Crystal & Case & Method & Remark & Result \\
\hline
amorphous SiO2 film surface with an areal OH density of 4.1/nm² & reaction O-[C3H9Si]* + MoO2Cl2 → O-MoOCl2(O[C3H9Si])* at a full inhibitor layer of hexamethyldisilazane (bound by SiMe3(NHSiMe3) + H* → SiC3H9* + SiC3H11N; 2.8 per nm²), 1.45 nm² cell, gas at 10 Pa & transition-state theory on r2SCAN+rVV10 & not checked against measurements; one patch of a glass that a learned potential made; the slab has a lower form; with estimated vibrations & log10 of the prefactor of the reaction from the adsorbed state in s⁻¹ (400 °C) 11.4; log10 of the rate constant of the reaction from the adsorbed state in s⁻¹ (400 °C) 1.3 \\
amorphous Al2O3 with 7.2 OH per nm² & reaction [C5H7O2]* + MoOF4 → F* + [C5H7O2]MoOF3* at a full inhibitor layer of acetylacetone (enol) (bound by Hacac + OH* → C5H7O2* + H2O; 3.6 per nm²), less one molecule per cell,, 1.11 nm² cell, gas at 10 Pa & transition-state theory on r2SCAN+rVV10 & not checked against measurements; one patch of a glass that a learned potential made; the slab has a lower form; with estimated vibrations & log10 of the prefactor of the reaction from the adsorbed state in s⁻¹ (400 °C) 13.2; log10 of the rate constant of the reaction from the adsorbed state in s⁻¹ (400 °C) 0.3 \\
clean molybdenum (110) surface & reaction Zr(NMe2)4 → Zr(NMe2)3* + NMe2* (Zr(NMe2)4 = tetrakis(dimethylamido)zirconium), 1.12 nm² cell, gas at 10 Pa & transition-state theory on r2SCAN+rVV10 & this method missed its lab check on sticking probabilities; a higher saddle may lie on the way; crowded by its periodic images & log10 of the prefactor of the reaction from the adsorbed state in s⁻¹ (250 °C) 13.3; log10 of the rate constant of the reaction from the adsorbed state in s⁻¹ (250 °C) 8.9 \\